Calculated properties

[PBEsol on HSE06 geometries] alpha-quartz SiO2 in P3221, zirconium replacing silicon neighboring aluminum replacing silicon (Zr_Si–Al_Si), charge 0, spin 1/2, about C1 symmetry, nucleus: O with 1 Al at 1.80 Å and 1 Zr at 2.03 Å, with the most spin (remark: HSE06, which gave the structure, may spread the hole too far): Fermi contact hyperfine coupling a_iso of ¹⁷O = -22.2 MHz, anisotropic ¹⁷O hyperfine coupling constant b (A∥ = a + 2b) = -78.3 MHz, ¹⁷O quadrupole coupling constant = -8.95 MHz, net spin within the atom's Voronoi cell = 0.537 electrons
[r2SCAN meta-GGA] Re in P63/mmc, free-standing [10-10] nanowire (d = 0.77 nm), 15 atoms/cell: fractional coordination loss 1 − ⟨Z⟩/Z_bulk of the ideal cut (neighbors within 3.29 Å) = 34 %, fraction of undercoordinated atoms in the ideal bulk-cut structure = 93 %